Calculated properties

4H-SiC (P63mc) with Se on 6.25% of the C sites (3.0×10²¹ cm⁻³), periodic array of neutral dopants, site beside 4 Si (hexagonal), at the undoped r2SCAN lattice, site symmetry 3m, no spin-orbit coupling; LAK on r2SCAN geometries (remark: not checked against measurements; the structure may be peculiar to so small a cell; another form is close in energy, and other methods may prefer it; one dopant per cell can't show mixed charge states); number of mobile carriers per dopant in the bands of the host: 0.00
a-In–Ga–Zn–O with cation ratio In:Ga:Zn = 3:1:2, mean spectrum of 8 random O atoms, quenched structure 5, no defects, broadening of 1 eV, energy axis shifted so the ZnO peak matches experiment; r2SCAN with a full core hole (remark: not checked against measurements; a learned potential made the glass); absorption cross-section at the only O K-edge peak: 0.93 Mb
amorphous Ta2O5, one Ne atom, at one cell's bottleneck, in a ring of 5 Ta and 5 O atoms, centred 1.49 Å from the nearest atom of the undisturbed glass, closest contact Ne to O 2.24 Å; PBE0-D3(BJ) on r2SCAN+rVV10 geometries (remark: not checked against measurements; a learned potential made the glass; bonds of the glass change; the barrier is only a lower bound for its path; the top is approximate, as no saddle converged); gas permeation barrier, taken as the maximum insertion energy along the easiest path through the glass with respect to the free gas: 1.86 eV; activation energy for diffusion, from the most stable site to the top of the easiest path through the glass: 1.99 eV
zinc-blende GaP, O<sub>P</sub> center, defect charge +1, point group C3v; RPBE at r2SCAN's lattice; mean bond length d_O–Ga from the defect O to its 3 nearest Ga atoms (64-atom host supercell, 1×1×1 k-mesh): 2.072 Å
encounter complex for gas-phase conversion of SnCl<sub>2</sub> and In(CH<sub>3</sub>)<sub>3</sub> into Sn(CH<sub>3</sub>)Cl and In(CH<sub>3</sub>)<sub>2</sub>Cl by ligand exchange, total electron spin 0; ωB97X-D3(BJ); molar entropy at 298 K and 1 bar referenced to the isolated reactants: -165.0 J/(mol K); Sn–In distance for the extra bond between the two reactants: 2.93 Å; Mayer bond order of the extra tin–indium bond connecting the two reactant fragments: 0.30; Σq_Hirshfeld (atoms of reactant 1): -0.07 e
H-free a-SiO_xC_y with 9 at.% C (cell composition Si<sub>42</sub>C<sub>10</sub>O<sub>64</sub>), reaction Si-C + H2S → Si-SH + H-C of one molecule with one Si-C bond, reaction at Si having 2 Si–O and 2 Si–C bonds, cleaving a representative 1.88 Å bond to C that is 4-fold coordinated by Si at 87°, 109° and 139° to the cleaved bond; rev-vdW-DF2 on r2SCAN+rVV10 geometries (remark: barely checked against measurements; the glass is a bond-switching model; probably about 0.2 eV too low, to judge by coupled cluster on molecules); ΔE‡ (relative to the separated gas molecule and glass): 1.78 eV; E<sub>act</sub> with respect to the molecule's most favorable state next to the bond: 2.23 eV
an O dangling bond (backed by one Si) with added H near the interface of SiO2 on Si0.5Ge0.5(001) strained to Si, 5.5 Å into the amorphous SiO2 from interface 1; HISS (remark: one site in one model; a lower structure may be missing; the same calculation in HSE06 missed its lab check); binding energy (BE) relative to gas-phase atomic H (E<sub>F</sub> − E<sub>VBM</sub> = 0 in Si<sub>0.5</sub>Ge<sub>0.5</sub>, positive means bound): 5.04 eV; E<sub>b</sub> vs. free H atom (E<sub>F</sub> = E<sub>v</sub> + E<sub>g</sub>/2 in Si<sub>0.5</sub>Ge<sub>0.5</sub>, > 0 if bound): 4.55 eV; binding energy relative to an isolated H atom with the Fermi level at the conduction band minimum of Si<sub>0.5</sub>Ge<sub>0.5</sub> (positive = bound): 4.06 eV
B at the [001] Σ13 (320) symmetric tilt grain boundary in fcc Cu, solute on the Cu site 2.0 Å away from the interface plane, boundary area of 0.69 nm² per solute atom; r2SCAN meta-GGA (remark: this method missed its lab check; the solute relaxes over 1 Å off that site); ΔE<sub>seg</sub> from a bulk Cu interstitial site (negative = attractive): -0.77 eV
gas-phase MoOF<sub>4</sub> + TiCl<sub>4</sub> ligand-exchange product complex before dissociation into MoOClF<sub>3</sub> and TiCl<sub>3</sub>F, total electron spin 0; ωB97X-D3(BJ); r(Mo–F) of the scissile bond: 2.33 Å; MBO of the Mo–F bond that breaks in the reaction: 0.21; r(Ti–Cl) of the scissile bond: 4.86 Å; MBO of the Ti–Cl bond that breaks in the reaction: 0.00; Mo-Cl internuclear distance for the bond formed in going from reactants to products: 2.23 Å; Mayer bond order of the new Mo–Cl bond made by the reaction: 1.17
amorphous In-Zn oxide (In:Zn = 2:1), O atom (neighbours Zn at 1.92 Å (which has 3 O), Zn at 1.98 Å (4 O), In at 2.11 Å (5 O), In at 2.57 Å (5 O); 2.47 Å from the defect) at interstitial H (charge -1; as H on metal; nearest metals In at 1.7 Å, Zn at 1.8 Å, In at 2.1 Å, In at 3.3 Å and In at 3.4 Å); LAK ΔSCF on r2SCAN geometries (remark: not checked against measurements; a learned potential made the glass; usually not the lowest form at this charge; without the cell's charged background, about 0.2 eV higher per unit of positive charge); E<sub>B</sub>(O 1s) − ⟨E<sub>B</sub>(O 1s, defect-free film)⟩: -0.21 eV
ZnTe:N (F-43m, [N] = 1.1×10²¹ cm⁻³, 6.25% of the Te sublattice), ordered doping with neutral centers, lattice parameters constrained to undoped r2SCAN+rVV10 values, excluding spin-orbit coupling; HSE06 on r2SCAN geometries (remark: not checked against measurements); number of free holes per dopant atom: 1; calculated intrinsic band gap of the host material: 2.283 eV
theta-Al2O3 in C2/m, Mg on Al's site next to Mg on Al's site, charge 0, spin 1, on the Al site with 6 O at a mean 1.93 Å and the Al site with 6 O at a mean 1.93 Å, about Ci symmetry, nucleus: Mg with 6 O at 1.96 to 2.13 Å, part of the defect, 2.13 Å from the atom with the most spin, mean of 2 alike; DD-PBE0 on HSE06 geometries (remark: the isotropic part lacks core polarization); ²⁵Mg Fermi contact term a<sub>iso</sub>: 0.89 MHz; ²⁵Mg axial hyperfine parameter b (A∥ = a + 2b): -0.16 MHz
gaseous Y(EtCp)3, name: tris(ethylcyclopentadienyl)yttrium; binary-encounter-Bethe (BEB) theory on G0W0 levels//ωB97X-D3(BJ) (remark: not checked against measurements); maximum total ionisation cross section by electron impact: 60.0 Å²; electron energy at which the ionization cross section peaks: 70 eV
AlNTi<sub>2</sub> in P6<sub>3</sub>/mmc, one Cl atom captured by the Ti monovacancy; r2SCAN+rVV10 on rescaled r2SCAN geometries (remark: not checked against measurements); log₁₀ c<sub>v</sub> for 50% Cl trapping at 100 °C (c<sub>v</sub> in vacancies per host atom): -37.1; log₁₀ c<sub>v</sub> for 50% Cl trapping at 400 °C (c<sub>v</sub> in vacancies per host atom): -21.1; log₁₀ c<sub>v</sub> for 50% Cl trapping at 800 °C (c<sub>v</sub> in vacancies per host atom): -13.7
beta-Si3N4 in P63/m, Ge on Si's site next to Ge on Si's site, net spin 1 μB at charge -1 and 0 μB at charge -2, in a metastable form at charge -1; DD-r2SCAN (remark: it has rearranged away from the named sites; one charge is never the lowest (negative U)); mass-weighted displacement ΔQ between charge states -1 and -2: 4.21 amu^½ Å; largest atomic displacement between the -1 and -2 charge states: 0.47 Å
dried amorphous SiO2, with strained, exposed Si and 1.4 free OH per nm², reaction O-H* + Si2Cl6 → O-Si(SiCl3)Cl2* + HCl (first ligand exchange; SiCl3 = trichlorosilyl), 1.45 nm² supercell; r2SCAN+rVV10 (remark: not checked against measurements; may bind too strongly, as part of the slab is held; one patch of a glass that a learned potential made); initial-state adsorption energy ΔE<sub>ads</sub> (negative if energetically favourable): -0.77 eV
diffusion of boron along the Σ3 (111)[1-10] symmetrical tilt grain boundary in face-centered cubic rhodium; RPBE (remark: the same calculation in r2SCAN missed its lab check); segregation energy relative to the most stable site in bulk Rh (negative = favourable): 0.00 eV
a-In–Ga–Zn–O with cation ratio In:Ga:Zn = 2:1:2, O atom (bonded to 1 In, 1 Ga and 1 Zn at 1.93 to 2.10 Å), quenched, defect-free, sample ID 7; HSE06 on r2SCAN geometries (remark: such values missed their lab check; a learned potential made the glass); ¹⁷O quadrupole coupling constant (C_Q): 3.24 MHz
surface reaction AlH<sub>2</sub>Cl* → AlH<sub>2</sub>* + Cl* over η2-CuAl(001) (Al/Cu termination, b < c < a setting); r2SCAN+rVV10//rev-vdW-DF2 (remark: the same calculation in rev-vdW-DF2 missed its lab check); forward activation barrier from the adsorbed reactant: 0.46 eV; E<sub>TS</sub> relative to the gas-phase reactant: -1.89 eV
monoclinic HfO2 in P21/c, C on O's site next to S on O's site, charge +1, spin 1/2, on the O site with 3 Hf at a mean 2.08 Å and the O site with 3 Hf at a mean 2.08 Å, about C1 symmetry, nucleus: Hf with 6 O at 2.03 to 2.27 Å, 1 C at 2.25 Å and 1 S at 3.22 Å, 2.25 Å from the atom with the most spin; r2SCAN on HSE06 geometries (remark: the isotropic part lacks core polarization); isotropic hyperfine coupling constant of ¹⁷⁷Hf: 15.4 MHz; ¹⁷⁷Hf anisotropic hyperfine parameter b (A∥ = a + 2b): 3.06 MHz
interstitial O near the interface of amorphous HfO2 on monolayer WSe2, 0.2 Å into the monolayer WSe2 from interface 1, bonded to 1 Hf + 1 Se at charge 0, bonded to 3 Hf at charge -2; HISS (remark: one site in one model; the defect moves or rebonds away from this site; its depth differs with its charge; the same calculation in HSE06 missed its lab check); effective U for charge state -1: -2.52 eV
wurtzite GaN, (P<sub>N</sub>–P<sub>N</sub>) defect complex, charge +1, spin 1/2, about Cs symmetry, nucleus: Ga with 3 N at 1.92 Å and 1 P at 2.29 Å, 2.29 Å from the atom with the most spin, mean of 2 alike; HSE06 hybrid DFT (remark: this charge is never the stable one; the isotropic part lacks core polarization); A<sub>iso</sub>(⁶⁹Ga): 46.3 MHz; dipolar hyperfine coupling T(⁶⁹Ga) (A∥ = A<sub>iso</sub> + 2T): 23.5 MHz
the reactant complex of the gas-phase abstraction Pt(CH3)2(cod) + O → Pt(cyclo[CH2CH2CHCHCH2CHCHCH])(CH3)2 + OH, triplet; cod: 1,5-cyclooctadiene; PW6B95-D3(BJ)//ωB97X-D3(BJ) (remark: not checked against measurements); ΔH(298 K) relative to separated reactants: -75.9 kJ mol⁻¹
third transition state in the aqueous cleavage of the Si-H bond of Si(OH)3-H by acid hydrolysis with H3O⁺, 3 further explicit waters, etchant at 1 mol/L, associative path; at this point: Si-H breaks and 2 H transfers; B3LYP-D4/C-PCM; d(Si–H) for the bond to the leaving group: 1.715 Å; modulus of the imaginary frequency ω<sub>i</sub>: 659 cm⁻¹